First-principles data

crystal & space group & case & theory & WF [eV] \\
\hline
TaNi2Pt & Pmn21 & (010) surface, no spin & DFT (r2SCAN) & 4.99 \\
rhombohedral CoNi₆N(213̄1) surface & R3̄, rhombohedral & - & DFT (r2SCAN) & 5.19 \\
orthorhombic TaGa(010) surface & Cmcm, orthorhombic & - & DFT (r2SCAN) & 4.77 \\
orthorhombic Hf₆N(611) surface & Pmma, orthorhombic & - & DFT (r2SCAN) & 3.48 \\
orthorhombic Hf₂ZrGe₃(230) surface & Pnma, orthorhombic & - & DFT (r2SCAN) & 4.16 \\
orthorhombic MgIr₃Ge₂(101) surface & Pnma, orthorhombic & - & DFT (r2SCAN) & 4.53 \\
tetragonal HfPt₅Si(111) surface & P4/mmm, tetragonal & - & DFT (r2SCAN) & 4.89 \\
orthorhombic YPd(102) surface & Pnma, orthorhombic & - & DFT (r2SCAN) & 3.22 \\
orthorhombic Ni₉Si(151) surface & Cmmm, orthorhombic & - & DFT (r2SCAN) & 4.94 \\
ZrNbNi6 & Cmmm & (201) surface, no spin & DFT-PBEsol & 4.39 \\
tetragonal YSc₂CdN(110) surface & P4/mmm, tetragonal & - & DFT (r2SCAN) & 2.76 \\
tetragonal Ac₂RuRhGe₂(001) surface & P4̄m2, tetragonal & - & DFT-PBEsol & 2.26 \\